| formula | space group | case | functional | work function [eV] |
|---|---|---|---|---|
| BaMg5Pt2 | Immm | (010) surface, 12.2 Å film | HSE06 | 3.1 |
| ZrCuSn | Pnma, #62 | (010)-oriented surface, 6.5 Å thick film | LDA | 4.2 |
| Ti₃MoCo₂Si₃ | Amm2, #38 | (010)-oriented surface, 10.7 Å thick film | HSE06 | 4.1 |
| HfTiN2 | R-3m | (11-20) surface, 6.2 Å film | r2SCAN | 3.2 |
| Ti₂CoGa | P4/mmm, #123 | (110)-oriented surface, 9.8 Å thick film | LDA | 4.4 |
| Pt₃Ni₇ | C2/m, #12 | (110)-oriented surface, 14.0 Å thick film | r2SCAN | 4.7 |
| PtAl₂ | - | thin (311)-oriented layer, thickness ≈ 7 Å | SOGGA | 4.5 |
| SrPdCuGe₂ | I4̄m2, #119 | (100)-oriented surface, 8.6 Å thick film | HSE12 | 3.9 |
| BiMnSe3 | P21/m | (100) surface, 12.0 Å film | r2SCAN | 4.9 |
| Ta4Mo3 | C2/m | (100) surface, 5.1 Å film | HSE06 | 4.3 |
| Ba₂Al | C2/m, #12 | (010)-oriented surface, 4.5 Å thick film | PBEsol | 2.3 |
| NbVSi | Pnma | (001) surface, 15.7 Å film | r2SCAN | 4.2 |